Computed values

At the r2SCAN ΔSCF level, Be on Si's site next to vanadium (V, which isn't a vacancy) on Si's site in 4H-SiC (P63mc) (4H polytype, charge -1, on the Si site with 4 C at 1.88 to 1.89 Å and the Si site with 4 C at 1.89 to 1.90 Å, atom: Be with 4 C at 1.86 to 2.05 Å, part of the defect) (remark: such values missed their lab check, which had only other elements; functionals differ on Be's initial-state shifts) shows an initial-state part of the Be 1s shift (relative to Be on Si's site at charge -2) of 0.74 eV and a final-state (screening) part of the Be 1s shift (relative to Be on Si's site at charge -2) of 0.03 eV.